DFT results

| formula | symmetry | theory | result |
|---|---|---|---|
| Ba2Cu2SeSF2 | P4mm | DFT (r2SCAN) | shortest Cu–S bond length 2.42 Å; shortest Cu–Se bond length 2.53 Å; shortest Ba–F bond length 2.62 Å |
| Sr3NiPtO6 | R-3c | r²SCAN+U | shortest Pt–O bond length 2.02 Å; shortest Ni–O bond length 2.18 Å; shortest Sr–O bond length 2.48 Å |
| KNaGdTaO5 | P4/nmm | DFT (r2SCAN) | shortest Ta–O bond length 1.85 Å; shortest Na–O bond length 2.27 Å; shortest Gd–O bond length 2.44 Å; shortest K–O bond length 2.85 Å |
| ThAl4C4 | I4/m | DFT (r2SCAN) | shortest Al–C bond length 1.98 Å; shortest Th–C bond length 2.76 Å |